DFT results

* In<sub>3</sub>Al<sub>3</sub>Ga<sub>2</sub>As<sub>8</sub> [Pm]: r2SCAN (remark: doubtful: it includes the strain energy of another functional's geometry) formation energy -0.48 eV atom⁻¹
* TiRu<sub>3</sub>O<sub>8</sub> [Immm]: PBE formation energy -1.51 eV atom⁻¹
* GeCr<sub>2</sub>SiTe<sub>6</sub> [R3]: r²SCAN+rVV10 (remark: doubtful: it includes the strain energy of another functional's geometry) formation energy -0.30 eV atom⁻¹
* HfS3 [P21/m]: optB86b-vdW (remark: doubtful: it includes the strain energy of another functional's geometry) formation energy -1.41 eV atom⁻¹
* β-LiPb [Pm-3m]: PBE+D3 (remark: doubtful: it includes the strain energy of another functional's geometry) formation energy -0.31 eV atom⁻¹; vs expt.: formation enthalpy -61.2 kJ/mol (β-brass type, 298 K)
* YPd<sub>2</sub>Sb<sub>2</sub> [P4/nmm]: PET-MAD-S 1.6 (machine-learned potential) formation energy -0.77 eV atom⁻¹
* Cd<sub>3</sub>HgSeTe<sub>3</sub> [Cm]: PBE formation energy -0.40 eV atom⁻¹
* Zr<sub>3</sub>MoC<sub>4</sub> [C2/m]: PET-OMat-S (machine-learned potential) formation energy -0.68 eV atom⁻¹
* In<sub>5</sub>GaAs<sub>6</sub> [Cm]: LDA formation energy -0.23 eV atom⁻¹
* Ti<sub>2</sub>NbVSi<sub>8</sub> [C222]: SCAN (remark: doubtful: it includes the strain energy of another functional's geometry) formation energy -0.49 eV atom⁻¹
* K<sub>6</sub>Au<sub>2</sub>Si<sub>5</sub>Ge<sub>3</sub> [Pm]: PBEsol formation energy -0.19 eV atom⁻¹
* Ca<sub>8</sub>P<sub>2</sub>SbAsI<sub>4</sub> [P-1]: PBE+D3(BJ) formation energy -1.56 eV atom⁻¹
* HfTiV<sub>2</sub>O<sub>8</sub> [Immm]: PBEsol formation energy -2.86 eV atom⁻¹
* Si<sub>4</sub>GeC<sub>3</sub> [P3m1]: PBE formation energy 0.05 eV atom⁻¹
* Al4BSb5 [Imm2]: LDA (remark: doubtful: it includes the strain energy of another functional's geometry) formation energy 0.03 eV atom⁻¹
* SnGeSSe [Pmc2<sub>1</sub>]: rev-vdW-DF2 formation energy -0.41 eV atom⁻¹
* Cu<sub>3</sub>TaSe<sub>3</sub>S [R3m]: PBEsol formation energy -0.52 eV atom⁻¹
* ScAlN<sub>2</sub> [C2/m]: LDA formation energy -1.89 eV atom⁻¹
* AlB<sub>3</sub>As<sub>4</sub> [P-43m]: PBEsol formation energy 0.08 eV atom⁻¹
* chalcopyrite BeSiAs<sub>2</sub>: LAK (remark: doubtful: it includes the strain energy of another functional's geometry) formation energy -0.25 eV atom⁻¹
* ZrGe<sub>2</sub> [Cmcm]: PBEsol formation energy -0.71 eV atom⁻¹
* Pt<sub>4</sub>Se<sub>7</sub>Te [Cm], sheet, 1 layer: PBE+D3(BJ) formation energy -0.28 eV atom⁻¹
* W<sub>3</sub>Se<sub>5</sub>S, sheet: r2SCAN (remark: doubtful: it includes the strain energy of another functional's geometry) formation energy -0.63 eV atom⁻¹
* lacunar spinel Mo<sub>4</sub>GaSe<sub>8</sub>: PBEsol formation energy -0.62 eV atom⁻¹
* CsKAgSbCl<sub>6</sub> [F-43m]: r2SCAN (remark: doubtful: it includes the strain energy of another functional's geometry) formation energy -1.47 eV atom⁻¹
* Bi<sub>4</sub>SSe<sub>5</sub> [C2/m]: r²SCAN+D4 (remark: doubtful: it includes the strain energy of another functional's geometry) formation energy -0.45 eV atom⁻¹
* Ga<sub>3</sub>AlP<sub>4</sub> [I-42m]: PBE formation energy -0.47 eV atom⁻¹
* AlInO<sub>3</sub> [R3c]: PBEsol formation energy -2.34 eV atom⁻¹
* W<sub>3</sub>MoSe<sub>8</sub> [Pm]: r2SCAN (remark: doubtful: it includes the strain energy of another functional's geometry) formation energy -0.53 eV atom⁻¹
* ScGaAl<sub>6</sub>N<sub>8</sub> [P1]: r2SCAN (remark: doubtful: it includes the strain energy of another functional's geometry) formation energy -1.54 eV atom⁻¹
* ZnSiO3 [R32]: PBE+D3(BJ) (remark: doubtful: it includes the strain energy of another functional's geometry) formation energy -2.05 eV atom⁻¹; vs expt.: ZnSiO3 (phase not stated): formation enthalpy -294.6 kcal/mol (298 K)
* MgPb<sub>4</sub>SnSe<sub>4</sub>S<sub>2</sub> [P2/m]: PET-OMAD-S (machine-learned potential) formation energy -0.63 eV atom⁻¹